Computed values

formula  case  theory  remark  DOS within ~0.4 eV of E_F [states/eV per atom]
ZrCl (zirconium chloride)  S_Cl center in a sheet, dopant: S, 25%  r2SCAN meta-GGA  doubtful  0.305